First-principles data

Ta₂NbMo₃Co₁₅Pt₃ (P1, No. 1) was studied in PET-OMat-S (machine-learned potential), where its volume equals 12 Å³ per atom. Within DFT (PBEsol), a (110)-oriented surface of VPt₄Pd₂ (C2/m, No. 12) (film 10.5 angstroms in thickness) is found to have a surface energy of 2.3 J/m². Sb8TeSe2 (C2/m) was studied in r2SCAN+rVV10, where its lattice constant a equals 7.348 Å, its lattice constant b equals 4.263 Å, its lattice constant c equals 21.23 Å, its density equals 6.331 g/cm³, its mean distance to the nearest neighbour equals 2.905 Å and its mean distance from Te to its 3 nearest neighbours equals 3.153 Å. Within HSE06 hybrid DFT, a Pd atom occupying a Ge lattice site in Ge₂As₂Te₅ (P3̄m1, No. 164) (25% Pd-doped) is found to have a calculated gap between filled and empty levels of 0.000 eV. Within DFT (PBEsol), the (100) surface of PtTe5 (Cmmm) (6.2 Å film) is found to have a density of states within about 0.2 eV of the Fermi level of 0.490 states/eV per atom. A (010)-oriented surface of NaSO₂Br (P2₁/m, No. 11) (film 11.0 angstroms in thickness) was studied in OFR2, where its electron affinity equals 4.5 eV. The (10-10) surface of TaNbN2 (P-62m) (10.3 Å film) was studied in r2SCAN meta-GGA, where its calculated band gap equals 0.0 eV. Within HSE06 hybrid DFT, Ti2W2AlC3 (P-6m2) is found to have a density of states within about 0.4 eV of the Fermi level of 0.388 states/eV per atom. Within r2SCAN+rVV10, Hf₅CoZn₄ (P4/mmm, No. 123) is found to have a density of states within about 0.2 eV of the Fermi level of 0.442 states/eV per atom. Bi₁₂O₆GeS₁₁ (Cmm2, No. 35) was studied in r2SCAN+rVV10, where its largest spin moment on one atom equals 0.668 μB. Ir4Ni (I4/m) was studied in DFT (PBEsol) (remark: without LO-TO splitting), where its highest zone-center phonon frequency equals 215 cm⁻¹. In₃Al₂GaAs₃Sb₃ (P31m, No. 157) was studied in GAM, where its shear modulus (Hill average) equals 26.04 GPa, its Young's modulus (Hill average) equals 64.40 GPa, its highest zone-centre vibration of the computed cell equals 300.9 cm⁻¹, its energy of mixing from InGaAsSb and InAlAsSb in the P3m1 structure equals 0.297 meV/atom, its Poisson's ratio (Hill average) equals 0.237 and its Vickers hardness (empirical estimate) equals 3.932 GPa. CsRbK2Na4Se4 (I4mm) was studied in HSE06 hybrid DFT, where its calculated band gap equals 2.9 eV. Sb substituting for S in MnS (Cmc21) (1 in 16) was studied in DFT-LDA, where its calculated gap between filled and empty levels equals 0.000 eV. The (110) surface of Y2RuCo (Fm-3m) (14.1 Å film) was studied in DFT (PBEsol), where its mean distance to the nearest neighbour equals 2.794 Å, its distance between the film's outermost nuclei equals 11.85 Å and its shortest distance between two atoms equals 2.658 Å. A sheet of TlCdFBr₂ (P2₁/m, No. 11) (1 monolayer) was studied in HSE06 hybrid DFT, where its calculated band gap equals 4.4 eV. Within r2SCAN meta-GGA, Sb substituting for Te in CsRbTeSe (P3m1) (1 in 9) is found to have a lattice constant a of 5.767 Å, a lattice constant c of 6.485 Å, a mean distance from the doped site to its nearest neighbour of 2.587 Å and a change in volume per atom of 0.258 %. A Br atom occupying a Cl lattice site (next to 1 Co) in Cs₃CoCl₅ (I4/mcm, No. 140) (site fraction 1/20) was studied in PBEsol+DMFT, where its largest lasting moment of a d shell in the paramagnet equals 2.882 μB and its largest instantaneous moment of a d shell equals 2.903 μB. Within DFT (PBEsol), a (100)-oriented surface of VSn₂ (I4/mcm, No. 140) (film 10.0 angstroms in thickness) is found to have a density of states within about 0.2 eV of the Fermi level of 1.178 states/eV per atom. La₄Pt (I4/m, No. 87) was studied in r2SCAN+SOC, where its density of states within about 0.4 eV of the Fermi level equals 1.237 states/eV per atom. A neutral Mo-on-Zr antisite defect in ZrMoSeTe₃ (P3m1, No. 156) (cell size N_atoms = 24) was studied in rVV10, where its density of states within about 0.4 eV of the Fermi level equals 0.467 states/eV per atom. Within r2SCAN+D3(BJ)-ATM, a (001)-oriented surface of Ca₂Pd₂In₃ (C2/m, No. 12) (film 13.6 angstroms in thickness) is found to have a surface energy of 1.2 J/m². Within r2SCAN+SOC, La₂ScRh₄P₃ (P4̄m2, No. 115) is found to have a density of states within about 0.4 eV of the Fermi level of 0.544 states/eV per atom. A sheet of CaPS₃ (R3̄, No. 148) (1 monolayer) was studied in HSE06+D3, where its calculated smallest direct gap equals 4.009 eV.